Calculations on initially bare rutile SnO2(110), after adsorbing 14.0 H per nm² (1.29 nm² cell) with r2SCAN+rVV10 (remark: a rebuilt layer, which a real surface needn't reach; electrons probably enter the slab's conduction band, so it's sensitive to the cell and method; sensitive to the slab's thickness) yield a highest occupied level of the slab's upper half (relative to vacuum) of -4.59 eV and a lowest unoccupied level of the slab's upper half (relative to vacuum) of -3.14 eV.
Calculations on OH-covered bixbyite-type Y2O3(111) with 3.1 nm⁻² bridge-bonded OH, after one-for-one Br-for-OH exchange of 0.5 OH nm⁻² (surface area of 1.94 nm² per cell) with r2SCAN+rVV10 yield a highest occupied level of the slab's upper half (relative to vacuum) of -5.51 eV and a lowest unoccupied level of the slab's upper half (relative to vacuum) of -1.36 eV.
With HSE06//r2SCAN+rVV10, we obtain for initially bare rutile GeO2(110), after replacing 2.8 O per nm² by 2 Cl each (1.07 nm² cell) (remark: sensitive to the slab's thickness) a highest occupied level of the slab's upper half (relative to vacuum) of -8.71 eV and a lowest unoccupied level of the slab's upper half (relative to vacuum) of -4.88 eV.
Calculations on OH-terminated a-Al2O3 (rearranged) after substitution of Cl for 3.6 OH per nm² (surface area of 1.11 nm² per cell) with HSE06//r2SCAN+rVV10 (remark: a rebuilt layer, which a real surface needn't reach; one patch of a glass that a learned potential made) yield a highest occupied level of the slab's upper half (relative to vacuum) of -8.45 eV and a lowest unoccupied level of the slab's upper half (relative to vacuum) of -3.01 eV.